HSE06 ΔSCF on r²SCAN+rVV10 geometries run on pristine monoclinic HfO2(001), surface Hf atom (bonded to 5 O, and to Cl of the adsorbate; 0.6 Å below the adsorbate-free surface's top heavy atom) beside intact adsorbed HfCl4, adsorbed at an areal density of 0.95/nm² (remark: its lab check passed, but had no case like this; the surface is metastable, as it has a lower form; partly dissociated, with a bond stretched by over 18%; its calibration, in a metal, may not carry over; a bond of the surface opens; less sure for a transition metal in a compound) finished: Hf 4f7/2 core-level binding energy (CLBE, from the surface's pre-adsorption vacuum level, aligned to one measured peak) = 22.33 eV